Simulation summary

compound	case	functional	molar reaction entropy ΔrS at T = 298 K and p = 1 bar [J/(mol K)]	zero-point energy correction to the reaction enthalpy [kJ/mol]
gas-phase abstraction Ru(cymene)(tmm) + OH → Ru(cyclo[C(CH(CH2)(CH3))CHCHC(CH3)CHCH])(tmm) + H2O	cymene: p-cymene, tmm: trimethylenemethane	ωB97X-D3(BJ)	12.9	-6.0
the gas-phase abstraction RuOF4 + CH3 → RuOF3 + CH3F	-	ωB97X-D3(BJ)	40.1	14.4
gas-phase proton-transfer reaction CuCl + N2H4 → Cu(NH2NH) + HCl	-	ωB97X-D3(BJ)	3.4	-14.3
homogeneous gas reaction in which MoO2F2 and AlH3 swap ligands to yield MoH(O)2F and AlH2F	-	ωB97X-D3(BJ)	20.8	3.9
gas-phase reaction HfCpCl3 + Si(OH)(OSiH3)3 → Hf(OSi(OSiH3)3)CpCl2 + HCl	second reactant: a molecular model of a lone silanol; surface modeled: silica	ωB97X-D3(BJ)	-62.7	-9.4
the gas-phase protolysis CoCp(CO)2 + HCl → CoCl(CO)2 + CpH	-	ωB97X-D3(BJ)	61.5	0.1
gas-phase reaction HfCpCl3 + SiH3OH → Hf(OSiH3)CpCl2 + HCl	second reactant: a molecular model of a lone silanol, in its smallest model; surface modeled: silica	ωB97X-D3(BJ)	-20.5	-9.2
gas-phase protolysis MoOCl4 + CH3CH(CH3)OH → MoO(CH3CH(CH3)O)Cl3 + HCl	-	ωB97X-D3(BJ)	-27.1	-9.6
the gas-phase ligand exchange WH2Cp2 + AlCl3 → WHCp2Cl + AlHCl2	-	ωB97X-D3(BJ)	8.9	-1.7
reaction of Al(CH3)2Cl with Si2H6 to form Al(SiH3)(CH3)2 and SiH3Cl in the gas phase	-	ωB97X-D3(BJ)	13.4	-0.7
reaction of Al(CH3)3 with SiH4 to form Al(SiH3)(CH3)2 and CH4 in the gas phase	-	ωB97X-D3(BJ)	13.9	6.6
homogeneous gas reaction in which TiF4 and SiH(CH3)3 swap ligands to yield TiHF3 and SiF(CH3)3	-	ωB97X-D3(BJ)	13.5	-4.0